InGaZnO4 (amorphous, low density, 5.53 g/cm³), O atom (bonded to 3 In; 3.25 Å from the defect) at interstitial H (charge -1; as a hydroxyl; nearest metals Ga at 2.4 Å, Zn at 2.5 Å, In at 3.1 Å, Ga at 3.4 Å and Zn at 3.6 Å)
functional: r2SCAN
remark: not checked against measurements; a learned potential made the glass; metals trap two of the electrons, and in HSE06 such forms are almost never as stable as charge +1; includes a lasting rearrangement of the glass; without the cell's charged background, about 0.2 eV higher per unit of positive charge; with the core hole its sign may differ
initial-state O 1s binding-energy shift (relative to its element's mean in the defect-free film): -0.65 eV
initial-state O 1s binding-energy shift (relative to the same atom without the defect): -0.13 eV